| Crystal | Symmetry | System | Method | Surface energy [J/m²] |
|---|---|---|---|---|
| Ti3CN2 (10-10) | P-3m1, #164 | 7.9 Å slab | GGA-PBE | 2.95 |
| Li2ZnSi3 (11-20) | P3m1, #156 | 8.1 Å slab | MACE-MPA-0 (machine-learned potential) | 0.66 |